Computed values

| Compound | Space group | Functional | Linear pressure coefficient of E_g [meV/GPa] | Computed V(dE_g/dV) [eV] | Computed volume deformation potential of the minimum direct band gap [eV] | Bulk modulus [GPa] |
|---|---|---|---|---|---|---|
| RhTeCl | C2/m | r²SCAN+rVV10 | -74.3 | 1.98 | 0.46 | 26.7 |